[r²SCAN] Zn substituting for Cu at the (211) twin boundary of θ-CuAl2, solute coverage 1.36 atoms/nm² (remark: may include another fault beside the boundary): shortest Zn-Cu contact = 2.37 Å, shortest Zn-Al contact = 2.61 Å, Bader charge on the zinc solute = -0.75 e, normal expansion relative to the clean grain boundary = 0.02 Å